Calculated properties

* pristine In0.5Ga0.5As(110), surface As atom (bonded to 2 Ga and In, and to Cl of the adsorbate; 0.6 Å below the adsorbate-free surface's top heavy atom) beside reacted Cl2 (split into Cl (on In) and Cl (on As)), surface coverage 0.69 nm⁻²: r²SCAN on r²SCAN+rVV10 geometries (remark: the alloy is an ordered stand-in; other products may be lower) ground-state Bader charge of As -0.11 e, Q_Bader of As (final state, incl. core-hole charge) -0.20 e
* gaseous YCl2(OSiMe3), name: dichloro(trimethylsiloxo)yttrium: binary-encounter-Bethe (BEB) theory on Hartree-Fock orbitals with an ωB97M-V threshold (remark: not checked against measurements) total EI cross section (12 eV) 0.437 Å², total EI cross section (15 eV) 2.78 Å², total EI cross section (20 eV) 8.38 Å², total EI cross section (30 eV) 15.8 Å², total EI cross section (50 eV) 21.8 Å², total EI cross section (70 eV) 23.1 Å²
* α-quartz germania (P3_121, no. 152), Y_Ge, spin-polarized, total moment 1 μB at charge state 0 and 0 μB at charge state -1: DFT (r2SCAN) (remark: the same atoms are lower as another defect; such energies were too low in their lab check) vertical emission energy for radiative electron capture at charge state 0 1.80 eV, vertical photoionization energy for electron emission from charge state -1 3.83 eV, vertical PL energy, valence band hole captured by the defect at q = -1 0.38 eV, vertical optical ionization energy, hole to the valence band, initial charge state 0 2.41 eV
* molybdenum phosphide (MoP) (P-6m2, no. 187), Si_i: optB86b-vdW on r²SCAN geometries (remark: not checked against measurements) heat of solution of Si from bulk silicon 4.75 eV
* HfO2/Si(001), O atom (bonded to 1 Si at 1.63 Å and 1 Hf at 2.07 Å with an angle of 137°; 3.6 Å from the defect's centre; 0.9 Å into the amorphous HfO2 from the interface) at a Si dangling bond (backed by three Si) with added Cl (charge 0; at the interface) in a stack: hybrid DFT (HSE06) (remark: one small model of the interface) net charge on O from ground-state IAO population analysis -0.87 e
* interstitial Ir in OH-containing a-SiO2 at one OH group per six Si, net charge +3, Fermi energy at midgap, cell average over ground-state sites: HSE06 on r²SCAN geometries (remark: not checked against measurements; the glass is a bond-switching model) solution energy relative to an isolated Ir atom 3.07 eV
* reaction Ru(CH3)Cp(CO)2(g) + 23/4 NH3(g) → Ru(s) + 23/4 HCN(g) + 2 CO(g) + 37/4 H2(g) + 1/4 CH4(g): CCSD(T) with measured sublimation enthalpies ΔHr at 298 K 10.16 eV
* adsorbed CH2C(O)CHCCCH on Rh(100): rev-vdW-DF2 (remark: this method missed its lab check) E_form (ref. CH4(g), H2O(g), H2(g)) 5.83 eV